Calculated properties

formula & space group & system & functional & remark & result \\
\hline
CaMnIrO4 & P2/m & - & rSCAN & doubtful: it includes the strain energy of another functional's geometry & mixing energy relative to Ca$_{2}$IrO$_{4}$ and Mn$_{2}$IrO$_{4}$ in the Cmmm structure -33.09 meV/atom \\
Hf3Ni4As4 & Fmm2 & neutral Hf vacancy (site 1 of 2), 33-atom cell & DFT (r2SCAN) & - & theoretical ε(lowest unoccupied) − ε(highest occupied) 0.000 eV \\
Nb-Bi compound Nb$_{5}$Bi & #65 & (100)-oriented surface, 9.2 Å thick layer & hybrid DFT (HSE06) & - & density of states within about 0.2 eV of the Fermi energy 0.640 states/eV per atom \\
Mg-Pd-Cu compound Mg$_{4}$Pd$_{5}$Cu & #123 & palladium-site silver (next to 4 Cu, 4 Mg and 6 Pd), sublattice concentration 1/20 & vdW-DF2 & - & substitution energy E$_{sub}$ 0.83 eV \\
Ta-Rh-Zn compound TaRh$_{2}$Zn & #139 & zinc-site gallium, sublattice concentration 1/8 & hybrid DFT (HSE06) & doubtful: it includes the strain energy of another functional's geometry & substitution energy E$_{sub}$ -0.49 eV \\
K$_{3}$Mg$_{2}$ZnAs$_{3}$O$_{12}$ & #5 & - & DFT (PBEsol) & - & atomic volume 17.5 Å3/atom \\
Ca2Pt3NiSi4 & P-4m2 & neutral Si interstitial, 30-atom cell & DFT (r2SCAN) & - & maximum atomic displacement in the host lattice 1.986 Å \\
Hf$_{2}$NbTi$_{2}$C$_{5}$ (hafnium niobium titanium carbide) & #166 & neutral titanium-on-niobium antisite, supercell size: 40 atoms & MS-B86bl & - & density of states within about 0.4 eV of the Fermi energy 0.198 states/eV per atom \\
Zr-Pd-Al compound Zr$_{2}$PdAl$_{2}$ & #127 & (100)-oriented surface, 9.7 Å thick layer & SevenNet-l3i5 (machine-learned potential) & - & specific surface energy 1.41 J m-2 \\
Hf6CuZn5 & Immm & (001) surface, 20.7 Å film & HSE03 & doubtful: it includes the strain energy of another functional's geometry & specific surface energy 1.86 J m-2 \\
Rh4PtGa5 & P4/mmm & - & SOGGA & - & density of states within about 0.4 eV of the Fermi energy 0.347 states/eV per atom \\
HfNi$_{2}$As$_{2}$ (hafnium nickel arsenide) & #164 & - & v2-sregTM & - & density of states within about 0.4 eV of the Fermi energy 0.608 states/eV per atom \\
Zr-Fe compound Zr$_{3}$Fe & #63 & iron-site manganese, sublattice concentration 1/6 & DFT (r2SCAN) & - & substitution energy E$_{sub}$ 0.25 eV \\
La$_{2}$AsTe (11$\bar{2}$0) surface & #166 & 11.0 Å thick layer & optB88-vdW & - & electron work function 3.04 eV \\
Ni7As2Te & I4/mmm & (100) surface, 7.6 Å film & DFT (LDA) & doubtful: it includes the strain energy of another functional's geometry & specific surface energy 1.09 J m-2 \\
CaLaAsSe (11$\bar{2}$0) surface & #160 & 6.4 Å thick layer & optB88-vdW & - & theoretical VBM–CBM gap 0.21 eV \\